According to LDA+SOC, the Cs2WBr6 (111) surface (space group Fm-3m) (18.3 Å thick film) has an average DOS within approximately ±0.2 eV of the Fermi level of 1.067 states/eV per atom.